DFT results

* gaseous [ZnBr2]2, name: zinc dibromide dimer: ωB97M-V//ωB97X-D3(BJ) Br(4p) character of the hole left by vertical ionisation 98 %, rms radius of the hole orbital for vertical ionization 1.8 Å
* gaseous PbBr3, name: lead tribromide: ωB97M-V//ωB97X-D3(BJ) Br(4p) character of the hole left by vertical ionisation 62 %, Pb(6s) character of the hole left by vertical ionisation 22 %, Pb(6p) character of the hole left by vertical ionisation 14 %, rms radius of the hole orbital for vertical ionization 2.5 Å
* gaseous [CuBr]2, name: copper monobromide dimer: ωB97M-V//ωB97X-D3(BJ) Br(4p) character of the hole left by vertical ionisation 49 %, Cu(3d) character of the hole left by vertical ionisation 48 %, rms radius of the hole orbital for vertical ionization 2.0 Å
* gaseous SnClBr3, name: tribromochlorotin: ωB97M-V//ωB97X-D3(BJ) Br(4p) character of the hole left by vertical ionisation 99 %, rms radius of the hole orbital for vertical ionization 2.1 Å
* gaseous Ru(allyl)Br(CO)2, name: (allyl)bromodicarbonylruthenium: ωB97M-V//ωB97X-D3(BJ) Br(4p) character of the hole left by vertical ionisation 57 %, Ru(4d) character of the hole left by vertical ionisation 31 %, C(2p) character of the hole left by vertical ionisation 8 %, rms radius of the hole orbital for vertical ionization 1.9 Å
* gaseous InBr3(OMe2), name: tribromo(dimethyl ether)indium: ωB97M-V//ωB97X-D3(BJ) Br(4p) character of the hole left by vertical ionisation 99 %, rms radius of the hole orbital for vertical ionization 1.9 Å
* gaseous AlH2Br, name: bromodihydridoaluminium: ωB97M-V//ωB97X-D3(BJ) Br(4p) character of the hole left by vertical ionisation 71 %, H(1s) character of the hole left by vertical ionisation 26 %, rms radius of the hole orbital for vertical ionization 1.9 Å